Ru(CH3NC(CH3)NCH2)(Me-amd)(CO)2 adsorbed on Ru(0001) precovered with 12.6 Si per nm², 1.59 nm² cell, Me-amd: N,N'-dimethylacetamidinate / rev-vdW-DF2 (remark: this method missed its lab check on clean surfaces; the surface itself rearranges; the layer rearranges into a higher form than its reference, and a lower one may exist; an adsorbed state may be short-lived; the layer has a lower arrangement that the search missed; the search may have missed a lower arrangement of the layer; the clean surface was searched harder than the layer; it binds differently on the clean surface) / adsorption energy difference from the bare surface (positive if weaker): 1.67 eV